DFT results

* orthorhombic intermetallic MgRh3 (Imm2, No. 44): r²SCAN E_f -0.3 eV per atom